Calculated properties

crystal & case & functional & calculated band gap [eV] \\
\hline
C11b Hf₂Cu(001) & 22.0 Å slab & DFT-r2SCAN & 0.00 \\